Simulation summary

Compound  Case  Theory  Remark  Result
free-standing (110) slab of polar orthorhombic (Pca21) HfO<sub>2</sub> with 8 cation layers  polar axis c, at +1.5% biaxial strain, bare  r²SCAN+rVV10  this method missed its lab check  Δd_1,2/d<sub>bulk</sub> (cation layers counted from the surface, average of both surfaces) -18.8 %; Δd_2,3/d<sub>bulk</sub> (cation layers counted from the surface, average of both surfaces) 8.5 %; Δd_3,4/d<sub>bulk</sub> (cation layers counted from the surface, average of both surfaces) -6.2 %; Δd_4,5/d<sub>bulk</sub> (cation layers counted from the surface, average of both surfaces) 3.8 %
free-standing (011) slab of polar orthorhombic (Pca21) Hf<sub>0.5</sub>Zr<sub>0.5</sub>O<sub>2</sub> with 12 cation layers  polar axis c, Hf and Zr in alternate planes, with 1 × (F⁻ added on the positive face and O replaced by F on the negative face) per 37 Å² cell  r²SCAN+rVV10  not checked against measurements  expansion (+) or contraction (−) of the 1–2 cation layer spacing relative to bulk (numbering starts at the face the polarization points toward) -21.5 %; expansion (+) or contraction (−) of the 2–3 cation layer spacing relative to bulk (numbering starts at the face the polarization points toward) 10.1 %; expansion (+) or contraction (−) of the 3–4 cation layer spacing relative to bulk (numbering starts at the face the polarization points toward) -2.7 %; expansion (+) or contraction (−) of the 4–5 cation layer spacing relative to bulk (numbering starts at the face the polarization points toward) 1.7 %; expansion (+) or contraction (−) of the 5–6 cation layer spacing relative to bulk (numbering starts at the face the polarization points toward) -0.8 %; expansion (+) or contraction (−) of the 6–7 cation layer spacing relative to bulk (numbering starts at the face the polarization points toward) 0.5 %
a free-standing (101) film of 8 cation layers cut from non-polar orthorhombic (Pbcn) ZrO2  indexed on a 5.0 × 5.6 × 5.2 Å cell, bare  r²SCAN+rVV10  this method missed its lab check; the Pbcn crystal isn't quite a minimum; the film left that phase as it relaxed, and what it became depends on the search  Δd_1,2/d<sub>bulk</sub> (cation layers counted from the surface, average of both surfaces) -46.8 %; Δd_2,3/d<sub>bulk</sub> (cation layers counted from the surface, average of both surfaces) 43.8 %; Δd_3,4/d<sub>bulk</sub> (cation layers counted from the surface, average of both surfaces) -39.8 %; Δd_4,5/d<sub>bulk</sub> (cation layers counted from the surface, average of both surfaces) 39.6 %
unsupported 6-cation-layer slab model of the rutile (P42/mnm) TiO<sub>2</sub> (101) surface  2×1 cell, with 2 HCl taken up on each face per 50 Å² cell  r²SCAN+rVV10  not checked against measurements  Δd_1,2/d<sub>bulk</sub> (cation layers counted from the surface, average of both surfaces) -1.6 %; Δd_2,3/d<sub>bulk</sub> (cation layers counted from the surface, average of both surfaces) 1.8 %; Δd_3,4/d<sub>bulk</sub> (cation layers counted from the surface, average of both surfaces) -1.4 %